Computed values

compound; symmetry; theory; volume [Å3/atom]
YZr2N3; P-3m1; vdW-DF2; 13.6
SrSF6; C2/m; GGA-PBEsol; 17.4
V2In2N; R-3m; HSE; 15.6
Ag3SeO4F; P-43m; HISS; 15.0